Calculated properties

Compound & System & Theory & Result \\
\hline
gaseous CoOI2⁺ & quintet, rearranged, cation of: diiodooxocobalt & ωB97X-D3(BJ) & Co-O distance 1.801 Å; shortest Co-I distance 2.492 Å \\
gaseous CoOI⁻ & quartet, anion of: iodooxocobalt & ωB97X-D3(BJ) & Co-O distance 1.660 Å; Co-I distance 2.520 Å; I-Co-O angle 180 degrees \\
product complex of the gas-phase silylation Co(acac)2 + SiH4 → Co(SiH3)(acac) + Hacac & quartet; Hacac: acetylacetone (enol), acac: acetylacetonate & ωB97X-D3(BJ) & Co-O distance (bond that the reaction breaks) 2.09 Å; Co-O Mayer bond order (bond that the reaction breaks) 0.26; H-Si distance (bond that the reaction breaks) 4.96 Å; H-Si Mayer bond order (bond that the reaction breaks) 0.00; Co-Si distance (bond that the reaction forms) 2.40 Å; Co-Si Mayer bond order (bond that the reaction forms) 0.91 \\
gas-phase silylation Co(acac)2 + SiH4 → Co(SiH3)(acac) + Hacac & Hacac: acetylacetone (enol), acac: acetylacetonate & ωB97X-D3(BJ) & Co-O distance (reacting bond in the first reactant) 1.95 Å; Co-O Mayer bond order (reacting bond in the first reactant) 0.97; Hirshfeld charge on the Co in the first reactant 0.43 e; H-Si distance (reacting bond in the second reactant) 1.48 Å; H-Si Mayer bond order (reacting bond in the second reactant) 0.96 \\
gaseous Co(tfac)2 & tfac: trifluoroacetylacetonato & PBE0-D3(BJ) & Co-O distance (centre to ligand) 1.932 Å; intrinsic atomic orbital charge on the central Co 1.37 e; Bader charge on the central Co 1.42 e \\